DFT (r2SCAN) predicts that a (10-12) slab of calcium magnesium nitride (CaMg2N2) (P-3m1, trigonal) (terminated by half a layer of Ca, with Mg beneath) has an energy of the lowest unoccupied surface state below the CBM of 1.54 eV and a mean of the two principal surface stresses (tension positive) of 0.8 N/m.